Computed values

PBEsol gives Sc7Rh2Se2 (Imm2) (remark: without LO-TO splitting) a highest Γ-point phonon frequency of 275 cm^-1.
MACE-MPA-0 (machine-learned potential) predicts that Sn3HgSbAs (No. 11) (remark: without LO-TO splitting) has a highest Γ-point phonon frequency of 123 cm^-1.
MACE-MPA-0 (machine-learned potential) predicts that Au4Cu (I4/mmm) (remark: without LO-TO splitting) has a highest Γ-point phonon frequency of 179 cm^-1.
PBEsol gives CoSc2Mg2 (No. 139) (remark: without LO-TO splitting) a highest Γ-point phonon frequency of 271 cm^-1.